r²SCAN+rVV10 run on shorted MIM structure with VN(001) plates and a (001)-oriented P4mm PbTiO3 insulator, 17 cation planes thick, ending in TiO2, rock-salt VN strained to fit the film, abrupt single-domain model, at the interface that the polarization points away from (remark: not checked against measurements; the electrode is strained by up to 5.3%) finished: 2D density of Ti(film)···V(electrode) close contacts = 26.6 per nm², length of the shortest contact between titanium in the film and vanadium in the electrode = 3.07 Å, average contact length d_avg from titanium in the film to vanadium in the electrode = 3.07 Å